Simulation summary

Cl substituting for S in Cd2SSe (R-3m) (1 in 7) was studied in GGA-PBEsol, where its computed gap between filled and empty levels equals 0.000 eV.
Within PET-OMat-S (machine-learned potential), orthorhombic WMoSi4 (Pmmn) (remark: without LO-TO splitting) is found to have a highest zone-center phonon frequency of 445 cm⁻¹.
Within GGA-PBE, a neutral Re vacancy (V(Re)) in tetragonal WReO6 (P4/mmm) (32 atoms per supercell, pure elements as reference) is found to have a formation energy of 12.5 eV.
Within GGA-PBEsol, a (10-11)-oriented surface of rhombohedral Sn4As3 (R-3m) (10.6 Å slab) is found to have a surface energy of 0.6 J/m².